{"compound": "Ag2AlGaSe4", "space_group": "Pc, No. 7", "method": "GGA-PBEsol", "mean electron mass [m_e]": 0.09}